Calculated properties

Compound, Space group, Theory, Result, experiment
SrLa4Pt4, "I4/m, tetragonal", r2SCAN, crystallographic density D_x 8.54 g cm⁻³; cohesive energy of the solid 5.57 eV per atom; density of states at the Fermi level 0.64 per eV per atom, -
Ni34Mn3O40, "I4/mmm, tetragonal", r2SCAN+U, crystallographic density D_x 6.40 g cm⁻³; E_hull (compound itself excluded from the hull) 7 meV atom⁻¹, -
SrMg11Cu, "C2/m, monoclinic", r2SCAN, crystallographic density D_x 2.29 g cm⁻³; E_hull (compound itself excluded from the hull) 30 meV atom⁻¹; cohesive energy of the solid 1.92 eV per atom; density of states at the Fermi level 0.48 per eV per atom, -
Ca3Ga2N4, "C2/c, monoclinic", r2SCAN, crystallographic density D_x 4.27 g cm⁻³; E_hull (compound itself excluded from the hull) -36 meV atom⁻¹; cohesive energy of the solid 4.39 eV per atom, "density 4.211 g/cm³ (α, monoclinic, X-ray density)"
ZnInAlTe4, I-4, r2SCAN+rVV10, crystallographic density D_x 5.28 g cm⁻³; E_hull (compound itself excluded from the hull) -1 meV atom⁻¹; cohesive energy of the solid 3.08 eV per atom, -
Mg2Cd2Te3Se, "P-4m2, tetragonal", r2SCAN, crystallographic density D_x 4.70 g cm⁻³; E_hull (compound itself excluded from the hull) 19 meV atom⁻¹; cohesive energy of the solid 2.76 eV per atom, -
hcp hafnium, -, r2SCAN, crystallographic density D_x 13.26 g cm⁻³; cohesive energy of the solid 6.36 eV per atom; density of states at the Fermi level 0.621 per eV per atom, "density 13.31 g/cm³ (hexagonal, 298 K), cohesive energy 6.44 eV per atom (hexagonal)"
CsP5, "Pmc21, orthorhombic", r2SCAN+rVV10, crystallographic density D_x 2.98 g cm⁻³; E_hull (compound itself excluded from the hull) -2 meV atom⁻¹; cohesive energy of the solid 3.41 eV per atom, -
NbTc2As, "Fm-3m, cubic", r2SCAN, crystallographic density D_x 10.15 g cm⁻³; E_hull (compound itself excluded from the hull) 170 meV atom⁻¹; cohesive energy of the solid 5.68 eV per atom; density of states at the Fermi level 0.19 per eV per atom, -
C6H6ON2S2, P21/c, r2SCAN+rVV10, crystallographic density D_x 1.62 g cm⁻³; E_hull (compound itself excluded from the hull) 183 meV atom⁻¹; cohesive energy of the solid 4.79 eV per atom, -
Sc3AgN, "Pm-3m, cubic", r2SCAN, crystallographic density D_x 4.93 g cm⁻³; E_hull (compound itself excluded from the hull) 26 meV atom⁻¹; cohesive energy of the solid 4.94 eV per atom; density of states at the Fermi level 0.69 per eV per atom, -
SrZnB2O5, "C2, monoclinic", r2SCAN, crystallographic density D_x 3.97 g cm⁻³; E_hull (compound itself excluded from the hull) 23 meV atom⁻¹; cohesive energy of the solid 5.93 eV per atom, -
La3AlSe6, "Cmc21, orthorhombic", r2SCAN, crystallographic density D_x 5.14 g cm⁻³; E_hull (compound itself excluded from the hull) 6 meV atom⁻¹; cohesive energy of the solid 5.08 eV per atom, -
Nb2B5, "C2/c, monoclinic", r2SCAN, crystallographic density D_x 6.39 g cm⁻³; E_hull (compound itself excluded from the hull) 80 meV atom⁻¹; cohesive energy of the solid 6.86 eV per atom; density of states at the Fermi level 0.26 per eV per atom, -
Zr7Pd16TlGa8, "Fm-3m, cubic", r2SCAN, crystallographic density D_x 9.73 g cm⁻³; E_hull (compound itself excluded from the hull) 83 meV atom⁻¹; cohesive energy of the solid 4.74 eV per atom; density of states at the Fermi level 0.60 per eV per atom, -
La4GeSe3, I4/mmm, r2SCAN, crystallographic density D_x 6.15 g cm⁻³; E_hull (compound itself excluded from the hull) -4 meV atom⁻¹; cohesive energy of the solid 5.42 eV per atom; density of states at the Fermi level 0.40 per eV per atom, -
La2PI2, "P-3m1, trigonal", vdW-DF3-opt2, crystallographic density D_x 5.40 g cm⁻³; E_hull (compound itself excluded from the hull) -48 meV atom⁻¹; density of states at the Fermi level 0.37 per eV per atom, -
MgZrO3, R3c, r2SCAN, crystallographic density D_x 4.73 g cm⁻³; E_hull (compound itself excluded from the hull) 48 meV atom⁻¹; cohesive energy of the solid 6.57 eV per atom, -
Sr2FeIrO6, "P-1, triclinic", r2SCAN, crystallographic density D_x 7.10 g cm⁻³; E_hull (compound itself excluded from the hull) -17 meV atom⁻¹; cohesive energy of the solid 5.32 eV per atom; density of states at the Fermi level 0.20 per eV per atom, -
In2TeSe2, "R-3m, rhombohedral", r2SCAN+rVV10, crystallographic density D_x 6.31 g cm⁻³; cohesive energy of the solid 3.18 eV per atom; density of states at the Fermi level 0.169 per eV per atom, -
Nb2PdSn, "Fm-3m, cubic", r2SCAN, crystallographic density D_x 9.45 g cm⁻³; E_hull (compound itself excluded from the hull) 308 meV atom⁻¹; cohesive energy of the solid 5.08 eV per atom; density of states at the Fermi level 0.89 per eV per atom, -
Sc5Se6, "C2/m, monoclinic", r2SCAN, crystallographic density D_x 4.82 g cm⁻³; E_hull (compound itself excluded from the hull) 22 meV atom⁻¹; cohesive energy of the solid 5.13 eV per atom; density of states at the Fermi level 0.38 per eV per atom, -
BiSb2Te3, "P-3m1, trigonal", r2SCAN+D4, crystallographic density D_x 6.89 g cm⁻³; E_hull (compound itself excluded from the hull) 8 meV atom⁻¹; density of states at the Fermi level 0.02 per eV per atom, -
cubic TiS2, Fd-3m, r2SCAN, crystallographic density D_x 3.15 g cm⁻³; E_hull (compound itself excluded from the hull) 17 meV atom⁻¹; cohesive energy of the solid 5.01 eV per atom; density of states at the Fermi level 0.03 per eV per atom, "TiS2 (P-3m1): cohesive energy 4.94 eV per atom (heats of formation); TiS2 (hexagonal, P-3m1): density 3.22 g/cm³"
GaCr(BO3)2, "R-3, rhombohedral", r2SCAN, crystallographic density D_x 4.61 g cm⁻³; E_hull (compound itself excluded from the hull) 1 meV atom⁻¹; cohesive energy of the solid 6.01 eV per atom, -
ZrTa3C4, "I4/mmm, tetragonal", r2SCAN, crystallographic density D_x 12.30 g cm⁻³; E_hull (compound itself excluded from the hull) 17 meV atom⁻¹; cohesive energy of the solid 8.28 eV per atom; density of states at the Fermi level 0.29 per eV per atom, -
Ti3Pd4, "I4/mmm, tetragonal", r2SCAN, crystallographic density D_x 8.70 g cm⁻³; E_hull (compound itself excluded from the hull) 22 meV atom⁻¹; cohesive energy of the solid 4.93 eV per atom; density of states at the Fermi level 0.86 per eV per atom, -
HoAsSe, "Pnma, orthorhombic", r2SCAN+rVV10, crystallographic density D_x 8.15 g cm⁻³; E_hull (compound itself excluded from the hull) -72 meV atom⁻¹; density of states at the Fermi level 0.01 per eV per atom, -
TiV3O9, "C2/m, monoclinic", r2SCAN+U, crystallographic density D_x 3.69 g cm⁻³; E_hull (compound itself excluded from the hull) 46 meV atom⁻¹, -
vulcanite copper monotelluride, "Pmmn, orthorhombic", r2SCAN+rVV10, crystallographic density D_x 6.99 g cm⁻³; cohesive energy of the solid 3.39 eV per atom; density of states at the Fermi level 0.355 per eV per atom, "density 7.09 g/cm³ (orthorhombic, 298 K), cohesive energy 578 kJ/mol (heats of formation)"
YAl7N8, "Cm, monoclinic", r2SCAN, crystallographic density D_x 3.59 g cm⁻³; E_hull (compound itself excluded from the hull) 152 meV atom⁻¹; cohesive energy of the solid 5.74 eV per atom, -
1T-palladium ditelluride, -, r2SCAN+rVV10, crystallographic density D_x 8.18 g cm⁻³; cohesive energy of the solid 3.50 eV per atom; density of states at the Fermi level 0.473 per eV per atom, "density 8.33 g/cm³ (Cd(OH)2 (C6) type, single crystal, pycnometry)"